r²SCAN gives Sr₂CuTiS₅ (Cmc2₁) a NN Cu–S separation of 2.22 Å, a NN Ti–S separation of 2.40 Å and a NN Sr–S separation of 2.92 Å.

r2SCAN+rVV10 predicts that CuSe₆F₂ (P1̄) has an electron effective mass for density of states calculations of 2.9 m_e, a 300 K effective density of conduction-band states N_C of 1.2e+20 cm⁻³, an energy distance to the next-lowest conduction band with the same spin orientation of 0.81 eV, an effective mass of holes of 1.9 m_e, a density of states effective mass of holes of 3.2 m_e and an effective density of states in the valence band at 300 K of 1.4e+20 cm⁻³.

r²SCAN gives Lu₂Co₁₂P₇ (P6̄) a volume scaling exponent of the magnetic moment of 2.22 and a B of 210 GPa.

r2SCAN+rVV10 gives Tl₂MgTe₂ (Ibam) a principal EFG component V_zz at the Tl site of 8.25 ×10²¹ V/m², an electric field gradient asymmetry η at the thallium nucleus of 0.41, a principal EFG component V_zz at the Mg site of -0.27 ×10²¹ V/m², an electric field gradient asymmetry η at the magnesium nucleus of 0.84, a size of the Mg NMR quadrupolar coupling C_Q of 1.30 MHz and a highest zero-field quadrupole resonance frequency of the Mg nuclei of 0.354 MHz.

r2SCAN+U+rVV10 gives Cu₂VBr₆ (C2/c) a site-projected magnetic moment of Cu of -0.30 μB and a site-projected magnetic moment of V of 1.85 μB.

r2SCAN+U predicts that Sr₃Mn₂MoO₉ (P3̄m1) has a reflectance at a wavelength of 450 nm of 17 %, a reflectance at a wavelength of 550 nm of 16 %, a reflectance at a wavelength of 633 nm of 22 % and a reflectance at a wavelength of 650 nm of 23 %.

r²SCAN gives YAg₅Cl₈ (I4̄) a conduction-band effective mass parallel to the ab plane of 0.35 m_e and an effective mass of electrons along the crystallographic c axis of 0.34 m_e.

r²SCAN gives BaZn(TeO3)Cl2 (Pnma) an average partial charge on barium by Bader partitioning of 1.66 e, an average partial charge on zinc by Bader partitioning of 1.30 e, an average partial charge on tellurium by Bader partitioning of 2.32 e, an average partial charge on chlorine by Bader partitioning of -0.73 e and an average partial charge on oxygen by Bader partitioning of -1.27 e.

r2SCAN+U+rVV10 gives CsSn₂VBr₈ (P1̄) a principal EFG component V_zz at the Cs site of 3.93 ×10²¹ V/m², an electric field gradient asymmetry η at the cesium nucleus of 0.95, a size of the Cs NMR quadrupolar coupling C_Q of 0.326 MHz, a highest zero-field quadrupole resonance frequency of the Cs nuclei of 0.063 MHz, a principal EFG component V_zz at the Sn site of -6.94 ×10²¹ V/m² and an electric field gradient asymmetry η at the tin nucleus of 0.17.

r²SCAN gives Ti2NbGa3 (Cmmm) (remark: metallic, and in good metals electrons carry most of the heat) a bulk modulus divided by modulus of rigidity of 1.84, a longitudinal speed of sound of 5.84 km s⁻¹, a transverse speed of sound of 3.28 km s⁻¹, an average speed of sound of 3.65 km s⁻¹, a characteristic Debye temperature Θ of 434 K and an amorphous limit of the lattice thermal conductivity of 1.1 W/m·K.

r2SCAN+rVV10 gives K₃CeBi₂Se₆ (C2/m) a saturation magnetic polarisation J_s of 0.032 T.

r²SCAN gives Y₂IrGa (P4/mmm) a n(Y 4d) per atom summed over filled states of 2.1, a centroid of the occupied Y 4d PDOS (E_F = 0) of -2.50 eV, a n(Ir 5d) per atom summed over filled states of 8.1, a centroid of the occupied Ir 5d PDOS (E_F = 0) of -2.42 eV, a n(Ga 4s) per atom summed over filled states of 1.2 and a centroid of the occupied Ga 4s PDOS (E_F = 0) of -6.62 eV.

r2SCAN+rVV10 predicts that C10H24Cl2GeP2 (C2/c) has a [101̄]-direction electron mass of 1.0 m_e, an electron effective mass m_e* along the b direction of 2.0 m_e and an effective mass of electrons at an angle of 8° to [101] of 9.2 m_e.

r²SCAN predicts that Li₂MgPd₂ZnGa₂ (P4̄m2) has a λ at the reflectance dip of 480 nm and a dip reflectance of 35 %.

r²SCAN gives RaMg2RuH8 (P42/mmc) a mean Bader atomic volume of radium of 28.6 Å³, a mean Bader atomic volume of magnesium of 6.0 Å³, a mean Bader atomic volume of ruthenium of 18.3 Å³ and a mean Bader atomic volume of hydrogen of 9.8 Å³.

r2SCAN+rVV10 gives RbNaPuS₃ (P2₁/m) an electron effective mass m_e* along the b direction of 7.3 m_e and a conduction-band effective mass at 17° from the normal to the (001) plane of 14 m_e.

r²SCAN predicts that Ag₆MnSe₄ (I4̄2m) has a net spin moment of 0.00 μB per atom.

r2SCAN+rVV10 predicts that Sc₄BiSb₂Te (P2/m) has a mean Bader atomic volume of scandium of 12.4 Å³, a mean Bader atomic volume of bismuth of 39.7 Å³, a mean Bader atomic volume of antimony of 38.4 Å³ and a mean Bader atomic volume of tellurium of 38.4 Å³.

r²SCAN gives Cs₂AgF₄ (Cmce) an average spin moment per Ag atom including induced moments of 1 μB.

r²SCAN gives Mg₂Si₂As₃P (C2) an effective mass of electrons along the crystallographic c axis of 0.34 m_e, an electron effective mass m_e* along the b direction of 0.35 m_e and a conduction-band effective mass along the bc-plane normal of 0.40 m_e.

r2SCAN shifted to the HSE06 gap + spin-orbit coupling predicts that CsKPb2As2 (P3m1) has a real part of the refractive index at 589 nm with the electric field perpendicular to c of 3.82 and a refractive index n_c at 589 nm of 2.89.

r²SCAN gives Ca₂Pd₄Ga₃Ge (P4̄m2) an E_f of -0.74 eV per atom.

r2SCAN+rVV10 gives AgAuAl₂Te₄ (I4̄) an electron effective mass for density of states calculations of 0.12 m_e, a 300 K effective density of conduction-band states N_C of 9.9e+17 cm⁻³, an E_CB2 − E_CB1 of 0.80 eV, an effective mass of holes of 0.49 m_e, a density of states effective mass of holes of 0.52 m_e and an effective density of states in the valence band at 300 K of 9.4e+18 cm⁻³.

r2SCAN+rVV10 predicts that Er5Bi3 (Pnma) has a NN Er–Bi separation of 3.02 Å.

r²SCAN gives MgZn(SO₄)₂ (P2₁/c) a m_h* (8° from a) of 2.8 m_e, a hole mass along the b-axis of 3.0 m_e and an effective mass of holes at 8° to the ab-plane normal of 9.4 m_e.

r2SCAN+U predicts that Ce₂HCl₃ (C2/m) has a volume per atom of 25.8 Å3/atom.

r2SCAN+rVV10 gives SrSn3Br8 (R-3m) a NN Sn–Br separation of 2.99 Å and a NN Sr–Br separation of 3.04 Å.

r²SCAN gives MnFeP2 (P21/m) an E_f of -0.49 eV per atom.

r2SCAN+rVV10 gives La2ZnSnBi3 (P-4m2) an electronic density of states at the Fermi level N(E_F) of 0.41 per eV per atom.

r2SCAN+rVV10 gives Se₂S (P2₁) a volume per atom of 26.8 Å3/atom.

HSE predicts that RbTlS2 (I4/mcm) has a calculated band gap of 2.38 eV.

r²SCAN predicts that AgGa4Al (C2/c) has an Ag 4d partial density of states at the Fermi level per eV per Ag atom of 0.073, a Ga 4s partial density of states at the Fermi level per eV per Ga atom of 0.10, a Ga 4p partial density of states at the Fermi level per eV per Ga atom of 0.30 and an Al 3p partial density of states at the Fermi level per eV per Al atom of 0.29.